First-principles data

Compound  Space group  System  Theory  Remark  Result
Ge2Sb2S5  P-3m1  electrons as charge carriers  r2SCAN+SOC  The undoped crystal's own electrons and holes change the coefficient by 10 μV/K or more up to 10²⁰ per cm³ at 300 K, up to 10²⁰ at 600 K and up to 10²¹ at 900 K, and the second set's often at heavier doping and lower temperature too. Those values hang on the overlap, and on giving electrons and holes the same relaxation time. r2SCAN can close a real gap. HSE06 gives these bands a gap of 0.07 eV  Seebeck coefficient α for a doping density of 1e+18/cm³ at 300 K -19 μV K⁻¹; Seebeck coefficient α for a doping density of 1e+19/cm³ at 300 K -22 μV K⁻¹; Seebeck coefficient α for a doping density of 1e+20/cm³ at 300 K -51 μV K⁻¹; Seebeck coefficient α for a doping density of 1e+21/cm³ at 300 K -38 μV K⁻¹
rubidium closo-dodecaborate  Fm-3  electrons as charge carriers  r2SCAN+SOC  -  Seebeck coefficient α for a doping density of 1e+18/cm³ at 300 K -418 μV K⁻¹; Seebeck coefficient α for a doping density of 1e+19/cm³ at 300 K -226 μV K⁻¹; Seebeck coefficient α for a doping density of 1e+20/cm³ at 300 K -76 μV K⁻¹
Sr4(CN2)N2  Pnma  electrons as charge carriers  r2SCAN+SOC  -  Seebeck coefficient α for a doping density of 1e+18/cm³ at 300 K -395 μV K⁻¹; Seebeck coefficient α for a doping density of 1e+19/cm³ at 300 K -206 μV K⁻¹; Seebeck coefficient α for a doping density of 1e+20/cm³ at 300 K -67 μV K⁻¹
Na3BiO(OH)4·2H2O  P-1  electrons as charge carriers  HSE06+SOC  -  Seebeck coefficient α for a doping density of 1e+18/cm³ at 300 K -630 μV K⁻¹; Seebeck coefficient α for a doping density of 1e+19/cm³ at 300 K -431 μV K⁻¹; Seebeck coefficient α for a doping density of 1e+20/cm³ at 300 K -234 μV K⁻¹; Seebeck coefficient α for a doping density of 1e+21/cm³ at 300 K -52 μV K⁻¹